Simulation summary

- GeSn9 (R3m), -1.5% biaxial strain in the (0001) plane: DFT (r2SCAN) cell length a 4.519 angstrom, c lattice constant 56.54 angstrom, volumetric mass density 5.684 g cm⁻³, ⟨d_NN⟩ 2.764 angstrom, minimum first-shell distance around Ge 2.659 angstrom, largest Ge–ligand distance in the first coordination shell 2.728 angstrom